Computed values

r²SCAN predicts that In₅AlP₆ in P3m1, No. 156 (remark: without LO-TO splitting) has a maximum zone-center phonon frequency (no LO-TO splitting) of 435 1/cm.
PET-OMat-S (machine-learned potential) predicts that GaAl₄N₂P₃ in I-4m2, No. 119 (ε_biax = +1.6% in the (001) plane, all other strains zero) (remark: without LO-TO splitting) has a maximum zone-center phonon frequency (no LO-TO splitting) of 557 1/cm.
SevenNet-0 (machine-learned potential) predicts that Ga₄PAs₂Sb in I-4, No. 82 (uniaxially strained by -2% along [110]) (remark: without LO-TO splitting) has a maximum zone-center phonon frequency (no LO-TO splitting) of 308 1/cm.
PET-OMat-S (machine-learned potential) predicts that In5GaP5As in P3m1 (+2% biaxial strain in the (11-20) plane) (remark: without LO-TO splitting) has a maximum zone-center phonon frequency (no LO-TO splitting) of 325 1/cm.
PET-OMAD-S (machine-learned potential) predicts that CaCl2 in Pbcn (remark: without LO-TO splitting) has a maximum zone-center phonon frequency (no LO-TO splitting) of 249 1/cm.
HSEsol+SOC gives LiYSe2 in I41/amd (on the lattice of LiYS2) (remark: without LO-TO splitting) a maximum zone-center phonon frequency (no LO-TO splitting) of 265 1/cm.
r²SCAN predicts that Si₄GeSn₃ in R3m, No. 160 ((0001) biaxial strain, ε = -1%) (remark: without LO-TO splitting) has a maximum zone-center phonon frequency (no LO-TO splitting) of 448 1/cm.
r²SCAN predicts that GeSnO3 in R-3c (remark: without LO-TO splitting) has a maximum zone-center phonon frequency (no LO-TO splitting) of 724 1/cm.
GGA-PBEsol gives GeNbSi2C3Sn in Cm (remark: without LO-TO splitting) a maximum zone-center phonon frequency (no LO-TO splitting) of 762 1/cm.
CHGNet 0.3.0 (machine-learned potential) predicts that L12 TiPd₃ in Pm-3m, No. 221 (uniaxially strained by -1.5% along [111]) (remark: without LO-TO splitting) has a maximum zone-center phonon frequency (no LO-TO splitting) of 155 1/cm.
r2SCAN+rVV10 gives WTiSe₃Te in P3m1, No. 156 (remark: without LO-TO splitting) a maximum zone-center phonon frequency (no LO-TO splitting) of 336 1/cm.
PET-OMat-S (machine-learned potential) predicts that L12 TiCo₃ (remark: without LO-TO splitting) has a maximum zone-center phonon frequency (no LO-TO splitting) of 289 1/cm.
SevenNet-l3i5 (machine-learned potential) gives Mg₂GaBiO₆ in R3, No. 146 (remark: without LO-TO splitting) a maximum zone-center phonon frequency (no LO-TO splitting) of 583 1/cm.
HSE predicts that Mn₂Ge in P6₃/mmc, No. 194 (remark: doubtful; without LO-TO splitting) has a maximum zone-center phonon frequency (no LO-TO splitting) of 222 1/cm.
GGA-PBEsol predicts that Mg₃SSe₂ in Immm, No. 71 (under an applied pressure of 2.5 GPa) (remark: without LO-TO splitting) has a maximum zone-center phonon frequency (no LO-TO splitting) of 277 1/cm.
GGA-PBEsol gives Mg2HgZnSe4 in I-42m (remark: without LO-TO splitting) a maximum zone-center phonon frequency (no LO-TO splitting) of 284 1/cm.